Simulation summary

[ωB97M-V/SMD//B3LYP-D4] aqueous oxidation of the Si-H bond of Si(SiH3)2F-H (a cluster model of silicon) by H2O2 with HF, microsolvated by 3 additional waters, 1 M etchant with its components preassociated, oxidation in a single step (remark: this method missed its lab check): gas-phase electronic energy component of the Gibbs free energy of activation at 25 °C = 72.8 kJ/mol, implicit solvation contribution to the free energy barrier at 25 °C = -17.2 kJ/mol, zero-point component ΔE_ZPE of the Gibbs activation energy at 25 °C = -1.3 kJ/mol, thermal enthalpy contribution to the Gibbs free energy of activation at 25 °C = 1.6 kJ/mol, −TΔS‡ at 25 °C = 47.2 kJ/mol
[r²SCAN] oxygen vacancy with incorporated hydrogen near the interface between amorphous Al2O3 and the amorphous In3GaZn2O8 beneath it, z = 0.6 Å into amorphous In3GaZn2O8, with z = 0 at interface 2 (remark: one site in one model; a lower structure may be missing; not checked against measurements): binding energy (positive if bound) relative to interstitial H 5.3 Å into the amorphous In3GaZn2O8, Fermi level at the CBM of amorphous In3GaZn2O8 = -0.84 eV
[r²SCAN] carborundum (space group P63mc), single Shockley fault with Zhdanov notation (3,1) on (0001), polytype 4H, Zhdanov indices towards the silicon face, 3% out-of-plane tensile strain, constant-stress enthalpy rather than bare energy, supercell with a fault every 52 Å (remark: not checked against measurements; a shift away from the gap comes only from the repetition): calculated band gap reduction = 0.115 eV, valence band edge shift with respect to the perfect crystal = -0.003 eV, conduction-band-edge shift with respect to the defect-free crystal, ΔE_CBM = -0.118 eV
[harmonic transition-state theory on optB88-vdW//rev-vdW-DF2] surface reaction CH3CCH_ads → CH3CC_ads + H_ads on single-crystal Ru(10-15) (remark: the same calculation in rev-vdW-DF2 missed its lab check on barriers): log10 of the rate constant of the forward reaction in s⁻¹ at 200 °C = 12.3, log10 of the rate constant of the forward reaction in s⁻¹ at 300 °C = 12.5, log10 of the rate constant of the forward reaction in s⁻¹ at 400 °C = 12.6, log10 of the reverse reaction rate per site in s⁻¹ at unit coverages and 300 °C = 6.9, reactive sticking coefficient at 300 °C (log10) = 0.0
[HSE06 ΔSCF on r2SCAN geometries] β-trisilicon tetranitride, H_i-C_Si pair, charge -3, atom: C with 1 H at 1.07 Å, 2 N at 1.51 to 1.53 Å and 1 Si at 2.00 Å, part of the defect (remark: such values missed their lab check): C 1s core-level binding energy shift relative to substitutional C on the Si site in charge state 0 = -6.49 eV
[RPBE on rev-vdW-DF2 geometries] one Ca atom on a free-standing pristine NbS2 monolayer with the trigonal prismatic 1H structure (remark: the same calculation in r2SCAN+rVV10 missed its lab check): adsorption energy at the most stable site, relative to the isolated atom (positive = bound) = 4.54 eV, transition-state energy for penetration relative to the free atom = 0.29 eV
[GGA-PBEsol] rock salt-type GaN:Mg,Si (8.33% Mg, 8.33% Si, relative to all cations), zero external stress, random alloy modelled by one Ga40Mg4Si4N48 SQS (remark: the same calculation in r2SCAN+rVV10 missed its lab check): relative energy (wurtzite phase = 0) = 717.4 meV per formula unit
[DD-r2SCAN] zinc(II) oxide, point defect Bi_Zn, minimum-energy configuration at every charge state (remark: not checked against measurements): lowest principal value of the elastic dipole tensor for q = +3, E_F = E_VBM (positive = expansive) = 16.8 eV, middle principal elastic dipole moment at charge +3, Fermi level at VBM (sign convention: positive expands the crystal) = 24.5 eV, maximum eigenvalue of the elastic dipole tensor P_ij for q = +3 and E_F = E_VBM (positive = expansive) = 24.5 eV
[r2SCAN+rVV10//rev-vdW-DF2] dissociation of adsorbed SiH3CH3 into SiH2CH3* and H* on Si-terminated C54 TiSi2(111) (remark: not checked against measurements): ΔE of reaction with adsorbates at infinite separation = -0.41 eV
[B2GP-PLYP-D3(BJ)//ωB97X-D3(BJ)] electron-induced dipolar dissociation of gaseous C2F4 into F⁻ and C2F3⁺, parent molecule: tetrafluoroethylene (remark: not checked against measurements; a ground state's spin is unsure): 0 K thermochemical threshold energy = 11.95 eV
[ωB97M-V/SMD//B3LYP-D4 with no outer waters] reaction of aqueous SnCl2(H2O)2 with Cl⁻ to form SnCl3⁻ and 2 H2O (remark: this method missed its lab check; the method's mean absolute error on like measurements is 8.1 log units): log10 of the association constant at 25 °C = 9.2, standard reaction free energy ΔG° at 25 °C = -52.3 kJ/mol
[r2SCAN+rVV10] hydrogenated amorphous silicon, with 10% H (modelled as H12Si108), reaction Si-H + HF → Si-F + H2 of one molecule with one Si-H bond, lowest found in a search over such bonds (remark: barely checked against measurements; a learned potential made the glass; some cells of the glass have a lower form; probably about 0.2 eV too low, to judge by coupled cluster on molecules): E_TS (vs. free gas + empty glass) = 0.91 eV
[GGA-PBEsol] otherwise H-terminated Si(110), band of the Si-C stretch of CH3 bonded to Si (mixed with the wag of SiH2 bonded to C and Si; one mode per cell) at the reacting site after the step SiH3CH3(g) → SiH2CH3* + H* (at two bonded surface atoms (bare Si and bare Si)), lateral cell size 1.3 nm² (remark: not checked against measurements; the product may have lower forms; rough, from few k-points): in-plane IR intensity per cell (x + y) = 5.6 km/mol
[r²SCAN] amorphous In-Ga-Zn oxide (In:Ga:Zn = 3:1:1), O atom (bonded to 1 In, 1 Ga and 1 Zn; 3.91 Å from the defect) at an O vacancy holding one H (charge +1; as H on metal; the missing O was bonded to 3 In; nearest metals In at 2.1 Å, In at 2.1 Å, In at 2.1 Å, Ga at 3.5 Å and In at 3.8 Å) (remark: not checked against measurements; a learned potential made the glass; without the cell's charged background, about 0.2 eV higher per unit of positive charge; with the core hole its sign may differ): initial-state O 1s core-level shift (CLS) from the mean O binding energy in the defect-free film = 0.29 eV, initial-state contribution to the O 1s binding energy shift, referenced to the same atom with no defect present = 0.05 eV
[HSE06 (relaxed in HSE06) + transition-state theory with r2SCAN prefactors] oxygen vacancy in amorphous indium–gallium oxide (In:Ga atomic ratio 1:1), N = 180 atoms, sample 6 (remark: a learned potential made the glass; not checked against measurements): activation energy E_a for diffusion of the defect with charge +2 between 100 and 400 °C = 1.43 eV, common logarithm of the pre-exponential diffusion constant D₀ in cm² s⁻¹, charge state +2, 100 to 400 °C = -0.3
[GGA-PBEsol] hafnium dioxide (space group Pca21), S_i migration, path: the lowest for long-range travel along one line, charge -2 (remark: not checked against measurements): migration barrier = 0.95 eV